Calculated properties

* CaIr4B4 [P42/n]: GGA-PBEsol V/N 12.6 Å³ per atom